Calculated properties

According to r²SCAN, tetragonal BaWO$_4$ has a G$_{Hill}$ of 26.27 GPa, a modulus of elasticity (Hill average) of 69.26 GPa, a single-crystal elastic constant C11 of 99.08 GPa, a single-crystal elastic constant C12 of 57.44 GPa, a single-crystal elastic constant C13 of 44.29 GPa and a single-crystal elastic constant C33 of 85.59 GPa.
At the PET-MAD-S 1.6 (machine-learned potential) level, ordered Ta$_{0.5}$Nb$_{0.5}$Se$_4$ [P422, tetragonal] shows a G$_{Hill}$ of 35.72 GPa, a modulus of elasticity (Hill average) of 84.17 GPa, a maximum zone-centre phonon frequency ω$_{max}$ of the modelled cell of 233.3 1/cm, a mixing enthalpy with respect to P4/mcc TaSe$_4$ and P4/mcc NbSe$_4$ of -0.956 meV per atom, a VRH Poisson's ratio of 0.178 and a polycrystalline P-wave velocity of 3.736 km/s.
According to PET-OMAD-S (machine-learned potential), InGaPAs [Pm] has a G$_{Hill}$ of 32.62 GPa, a modulus of elasticity (Hill average) of 83.60 GPa, a mixing enthalpy with respect to Pmn21 In$_2$PAs and Pmn21 Ga$_2$PAs of 11.64 meV per atom, a VRH Poisson's ratio of 0.281, a calculated Vickers hardness (empirical relation) of 4.926 GPa and a polycrystalline P-wave velocity of 4.615 km/s.
According to MACE-MPA-0 (machine-learned potential), BaSrZr$_2$O$_6$ [Amm2, orthorhombic] has a G$_{Hill}$ of 76.37 GPa, a modulus of elasticity (Hill average) of 193.0 GPa, a maximum zone-centre phonon frequency ω$_{max}$ of the modelled cell of 726.5 1/cm, a VRH Poisson's ratio of 0.263, a polycrystalline P-wave velocity of 6.538 km/s and a transverse sound velocity v$_t$ of the polycrystalline aggregate of 3.705 km/s.